Simulation summary

CoPdSi (Amm2) | DFT (PBE) (remark: doubtful: it includes the strain energy of another functional's geometry) | E_f: -0.41 eV per atom
Al₃GaMg₂O₈ (C2/m), -2.4% biaxial strain in the (100) plane, other dimensions held | HSE06@PBE | calculated Eg: 5.99 eV